Calculated properties

[PBE] YGa3O6 (R3), -2% biaxial strain in the (0001) plane: energy relative to the unstrained cell = 10.65 meV/atom, mean in-plane stress, positive in tension = -7.850 GPa
[GFN1-xTB (tight binding)] rhombohedral Al3GaInAs5 (No. 160), +1.5% equibiaxial strain in (0001): energy relative to the unstrained cell = 3.514 meV/atom, mean in-plane stress, positive in tension = 1.621 GPa
[PBE] Ti2PtPdSi2 (Pmn21), -2.4% uniaxial strain along [001]: energy relative to the unstrained cell = 7.542 meV/atom, uniaxial stress, positive in tension = -6.741 GPa
[PET-OMAD-S (machine-learned potential)] tetragonal SnHf2SiO8 (No. 119), -3% equibiaxial strain in (001): energy relative to the unstrained cell = 25.13 meV/atom, mean in-plane stress, positive in tension = -11.88 GPa